Simulation summary

Task: estimate the PET-OMAD-S (machine-learned potential) result for ordered Hg₀.₂Cd₀.₈S₀.₂Se₀.₈ [Imm2].
Answer: volume 28 Å³/atom

Task: estimate the SOGGA11 result for Pb2SiGe3 [Imm2].
Answer: density of states within about 0.2 eV of the Fermi level 0.311 states/eV per atom

Q: What does HSEsol give for ordered InP₀.₂Sb₀.₈ [R3m]?
A: The calculated band gap is 0.0 eV.

Q: What does HISS give for RuIn3 [P42/mnm] (+2.4% shear strain between [001] and [110])?
A: The calculated smallest direct gap is 1.187 eV, the energy relative to the unstrained cell is 3.042 meV/atom and the shear stress is 1.848 GPa.

Task: estimate the PET-OMat-S (machine-learned potential) result for Mg2Ni3In [R-3m] (remark: without LO-TO splitting).
Answer: top optical phonon 317 cm-1

Q: What does r2SCAN+SOC give for PtMoHf₂ [P4/mmm]?
A: The density of states within about 0.2 eV of the Fermi level is 0.683 states/eV per atom and the mean Fermi velocity is 4.113 10⁵ m/s.

Q: What does r2SCAN+rVV10 give for PdMn₂Ge [P4/mmm]?
A: The volume is 15 Å³/atom.

Q: What does MN12-L give for Al₄N₃P [Cm]?
A: The hole mass (harmonic mean over directions) is 0.436 m_e.

Q: What does DFT (PBEsol) give for ZnHg3S3Te [Pmn21]?
A: The bulk modulus is 57 GPa.

Task: estimate the HISS result for Lu₂AsBi [R3̄m] (+2.4% biaxial strain in the (0001) plane, other dimensions held) (remark: without LO-TO splitting).
Answer: top optical phonon 154 cm-1

Q: What does rev-vdW-DF2 give for ScCdInO4 [R3m]?
A: The volume is 14 Å³/atom.

Task: estimate the HSE06 hybrid DFT result for HfNi4Au [F-43m].
Answer: density of states within about 0.2 eV of the Fermi level 0.420 states/eV per atom, shear modulus (Hill average) 95.13 GPa, Young's modulus (Hill average) 246.8 GPa, elastic constant C11 314.0 GPa, elastic constant C12 147.0 GPa and elastic constant C44 103.8 GPa